Within PW6B95-D3(BJ)//ωB97X-D3(BJ), the gas-phase abstraction Pt(CH3)2(CO)2 + O → Pt(CH2)(CH3)(CO)2 + OH (remark: the same calculation in ωB97M-V missed its lab check on transition metals' reaction enthalpies) is found to have an enthalpy change of the reaction at 298 K of -21.4 kJ/mol.
Within r2SCAN-D4//ωB97X-D3(BJ), the gas-phase ligand exchange NiCp(NO) + AlCl3 → NiCl(NO) + AlCpCl2 (remark: not checked against measurements; spin-contaminated) is found to have an enthalpy change of the reaction at 298 K of 113.3 kJ/mol.
gas-phase abstraction from SnCl2 by GeH3 to form SnCl and GeH3Cl was studied in CCSD(T)//ωB97X-D3(BJ), where its enthalpy change of the reaction at 298 K equals -10.1 kJ/mol.
Within r2SCAN-D4//ωB97X-D3(BJ), the vapor-phase protolysis AlH(CH3)2 + CH3C(O)OH -> AlH(CH3C(O)O)(CH3) + CH4 is found to have an enthalpy change of the reaction at 298 K of -225.7 kJ/mol.
the gas-phase protolysis NiH(tmeda)Cl + H2 → NiH2(tmeda) + HCl (tmeda: tetramethylethylenediamine) was studied in r2SCAN-D4//ωB97X-D3(BJ) (remark: the same calculation in ωB97M-V missed its lab check on transition metals' reaction enthalpies; a ground state's spin is unsure), where its enthalpy change of the reaction at 298 K equals 116.5 kJ/mol.
Within ωB97M-V//ωB97X-D3(BJ), the homogeneous gas reaction in which GaH(CH3)2 and AlH3 swap ligands to yield GaH2(CH3) and AlH2(CH3) (remark: not checked against measurements) is found to have an enthalpy change of the reaction at 298 K of -12.5 kJ/mol, a ΔG of reaction at 100 °C and 1 bar of -20.2 kJ/mol, a ΔG of reaction at 200 °C and 1 bar of -22.3 kJ/mol, a ΔG of reaction at 300 °C and 1 bar of -24.4 kJ/mol and a ΔG of reaction at 400 °C and 1 bar of -26.6 kJ/mol.
the gas-phase oxidative addition Rh(C2H4)Cp + H2S → RhH(C2H4)Cp(SH) was studied in r2SCAN-D4//ωB97X-D3(BJ) (remark: the same calculation in ωB97M-V missed its lab check on transition metals' reaction enthalpies), where its enthalpy change of the reaction at 298 K equals -139.7 kJ/mol.
the gas-phase reaction between TiF4 and GeH2 yielding the insertion product Ti(GeH2F)F3 was studied in PW6B95-D3(BJ)//ωB97X-D3(BJ) (remark: the same calculation in ωB97M-V missed its lab check on transition metals' reaction enthalpies; the bond is only partly broken in the product), where its enthalpy change of the reaction at 298 K equals -50.4 kJ/mol.